Calculated properties

Compound & Space group & System & Theory & Remark & Result \\
\hline
Mg4BeSe3Te2 & Imm2 & - & GGA-PBEsol & - & atomic volume 27 A^3/atom \\
Al2SiS & I-42d & - & TASK & - & calculated direct gap E_g,dir 2.273 eV \\
SnHf2Mg & P4/mmm & - & HSE12s & - & atomic volume 21 A^3/atom \\
BiNa2RbBr6 & R3 & - & r²SCAN+D3(BJ)-ATM & - & direction-averaged hole mass m_h (harmonic mean) 2.684 m_e \\
Ti2Hf2SSe7 & P3m1 & - & optB86b-vdW & - & electronic DOS in a window of about ±0.4 eV centered on the Fermi energy 0.282 states/eV per atom \\
RhAgIr2Ba2B4 & C222 & - & PET-OMat-S (machine-learned potential) & without LO-TO splitting & highest-frequency Γ mode without LO–TO splitting 646 1/cm \\
Ge3O4 & Pbam & - & r²SCAN & - & mass per unit volume 5.170 g/cm3; nearest-neighbor distance averaged over all atoms 1.924 Å; lattice parameter a 7.385 Å; cell parameter along the b axis 8.446 Å; unit-cell edge length c 2.903 Å; avg. NN distance at the Ge site (6 neighbors) 2.252 Å \\
Mg2C & Fm-3m & +3% biaxial strain in the (001) plane, other dimensions held & GGA-PBEsol & - & calculated direct gap E_g,dir 1.028 eV \\